DFT-HSE06 gives the Cᵢ–Ge_Si center in elemental silicon (charge +1, spin 1/2, about Cs symmetry, nucleus: Si with 1 C at 1.85 Å and 3 Si at 2.34 to 2.45 Å, 1.85 Å from the atom with the most spin) (remark: sensitive to the k-mesh; rough, as it's sensitive to the k-mesh; the isotropic part lacks core polarization) a ²⁹Si a_iso of 31.6 MHz and an anisotropic ²⁹Si hyperfine constant b (A∥ = a + 2b) of 0.49 MHz.